DFT results

Calculations on an In atom (bonded to 4 O; 3.80 Å from the defect) at an O vacancy (charge 0; the missing O was bonded to 3 In; nearest metals In at 1.3 Å, In at 1.9 Å, In at 2.6 Å, In at 3.6 Å and Zn at 3.8 Å) in a-InGaZnO (In:Ga:Zn = 3:1:2) with r2SCAN (remark: such values missed their lab check, which had only other elements; a learned potential made the glass) yield an indium-115 quadrupolar coupling C_Q of 255 MHz and a η (EFG) of 0.63.